{"formula": "CsCl-type TmCd", "xc": "DFT (r2SCAN)", "unscreened plasma frequency [eV]": 4.85, "square root of the mean-square Fermi velocity [×10⁵ m/s]": 5.74, "ρ0 × λ [×10⁻¹⁶ Ω m²]": 12.3}
{"formula": "C10H14N8O4S2", "sg": "P21/c", "xc": "r2SCAN+rVV10", "electron density-of-states effective mass [m_0]": 3.7, "electron effective density of states (Nc) at room temperature [per cm³]": 1.8e+20, "energy separation to the next conduction band [eV]": 0.00, "mh* [m_0]": 6.1, "hole DOS mass mdh [m_0]": 11, "NV (300 K) [per cm³]": 9e+20}
{"formula": "In₂Sn₂Te₅", "sg": "C2/m", "xc": "r2SCAN+rVV10", "modulus of rigidity (G) [GPa]": 10.8, "E-modulus [GPa]": 28.2, "Poisson ratio (ν)": 0.31, "density [g/cm3]": 5.68, "B [GPa]": 20.3, "universal anisotropy": 1.7}
{"formula": "Rb₂CaEuP₂", "sg": "P4̄m2", "xc": "r2SCAN+rVV10 shifted to the HSE06 gap", "long-wavelength refractive index": 2.33, "electronic dielectric constant": 5.45, "real refractive index (589 nm)": 2.55, "birefringence Δn at long wavelengths": 0.054, "birefringence value (Δn) at λ = 589 nm": 0.116, "photon energy at which the direct absorption coefficient reaches 1 μm⁻¹ [eV]": 1.72}
{"formula": "TaTcSi", "sg": "P-62m", "xc": "DFT (r2SCAN)", "atomic volume [Å³ per atom]": 15}
{"formula": "V₂Ru₃Zn", "sg": "P4/mmm", "xc": "DFT (r2SCAN)", "atomic volume [Å³ per atom]": 13}
{"formula": "BaAg₂GeSe₃S", "sg": "Cm", "xc": "r2SCAN+rVV10 shifted to the HSE06 gap", "long-wavelength refractive index": 2.59, "electronic dielectric constant": 6.69, "real refractive index (589 nm)": 2.85, "birefringence Δn at long wavelengths": 0.242, "birefringence value (Δn) at λ = 589 nm": 0.317, "photon energy at which the direct absorption coefficient reaches 1 μm⁻¹ [eV]": 2.33}
{"formula": "C₉H₁₀BrNO₄S", "sg": "P1̄", "xc": "r2SCAN+rVV10", "modulus of rigidity (G) [GPa]": 4.5, "E-modulus [GPa]": 12.0, "Poisson ratio (ν)": 0.34, "density [g/cm3]": 1.88, "B [GPa]": 11.8, "universal anisotropy": 8.0}
{"formula": "Ca₃Ir₂Sn₄", "sg": "C2/m", "xc": "DFT (r2SCAN)", "D(EF) [per eV per atom]": 0.40}
{"formula": "ZrTiAgAu", "sg": "P4mm", "xc": "DFT (r2SCAN)", "log-log slope of magnetic moment versus volume": 3.23, "B [GPa]": 125}
{"formula": "PrNiGa", "sg": "Pnma", "xc": "DFT (r2SCAN)", "compression modulus [GPa]": 82}
{"formula": "Ta₂Se₂S", "sg": "P2₁/m", "xc": "DFT (r2SCAN)", "imaginary part of the interband dielectric function at 3 eV": 9.4, "imaginary part of the interband dielectric function at 5 eV": 9.5}
{"formula": "LiMg₂NpO₆", "sg": "R3", "xc": "r2SCAN shifted to the HSE06 gap", "photon energy at which the direct absorption coefficient reaches 1 μm⁻¹ [eV]": 3.06, "calculated absorption onset energy minus bandgap [eV]": 0.00, "photon energy at which the direct absorption coefficient reaches 10 μm⁻¹ [eV]": 4.15, "absorption coefficient at 589 nm from direct transitions [per μm]": 0.00, "ideal solar cell efficiency for a 0.5 μm thick absorber with direct absorption only [%]": 3.7}
{"formula": "YRhPtZn", "sg": "F4̄3m", "xc": "DFT (r2SCAN)", "formation energy [eV atom⁻¹]": -0.8}
{"formula": "SrPdIrO₆", "sg": "P3̄1c", "xc": "r2SCAN shifted to the HSE06 gap", "no(589 nm)": 3.28, "index of refraction for c-polarized light (589 nm)": 2.62}
{"formula": "Ca₂AlRuO₆", "sg": "C2/m", "xc": "DFT (r2SCAN)", "elastic stiffness constant C44 [GPa]": 71.6, "elastic stiffness constant C55 [GPa]": 105, "elastic stiffness constant C66 [GPa]": 59.0, "elastic stiffness constant C15 [GPa]": 0.4, "elastic stiffness constant C25 [GPa]": -7.3, "elastic stiffness constant C35 [GPa]": -23.2}